Computed values

Formula; System; Theory; Remark; Bader charge of the reacting Si atom at the transition state [e]; Bader charge of the reacting Hf atom at the transition state [e]
amorphous Si3N4 with 4.3 NH2 and 4.3 NH per nm²; "reaction [C2H3O2]* + Hf(OiPr)4 → OiPr* + [C2H3O2]Hf(OiPr)3 (Hf(OiPr)4 = tetraisopropoxohafnium) at a full inhibitor layer of acetic acid (bound by AcOH + NH2* → C2H3O2* + NH3; 4.3 per nm²), 1.16 nm² cell"; r2SCAN+rVV10; "one patch of a glass that a learned potential made; the slab has a lower form"; 3.20; 2.65